Calculated properties

optB86b-vdW run on BaPdRhGe2 (I-4m2), constrained to the BaCoRhGe2 lattice finished: mean density of states in a window of roughly ±0.2 eV centred on EF = 0.658 states/eV per atom
PBEsol run on ordered Mg0.4Cd0.6Te (R-3m) finished: mean density of states in a window of roughly ±0.2 eV centred on EF = 0.326 states/eV per atom